Computed values

Al0.75Sc0.25N with 12.5% cation-site Lu doping in the layered-hexagonal (h-BN-type) phase, layers held planar, fully relaxed, single Al30Sc12Lu6N48 SQS
functional: r2SCAN meta-GGA
remark: not checked against measurements
ΔE relative to wurtzite: 105.7 meV per formula unit

layered hexagonal (held flat) AlN with Li on 4.17% of the cation sites and V on 4.17% of the cation sites, stress-free, one quasi-random Al44Li2V2N48 cell
functional: DFT (PBEsol)
remark: not checked against measurements
ΔE relative to wurtzite: 128.5 meV per formula unit

halite-type Al0.75Sc0.25N with yttrium replacing 8.33% of the host cations, fully relaxed, single Al32Sc12Y4N48 SQS
functional: DFT (PBEsol)
remark: the same calculation in r2SCAN+rVV10 missed its lab check
ΔE relative to wurtzite: 102.4 meV per formula unit

layered hexagonal (held flat) Al0.67Sc0.33N with La on 4.17% of the cation sites, stress-free, one quasi-random Al30Sc16La2N48 cell
functional: DFT (PBEsol)
remark: not checked against measurements
ΔE relative to wurtzite: 91.0 meV per formula unit